PBEsol on r2SCAN geometries gives Zn diffusing interstitially in Ta (P4_2/mnm) (remark: not checked against measurements) a dissolution energy of Zn at the rate-limiting saddle point (reference: bulk zinc) of 3.70 eV.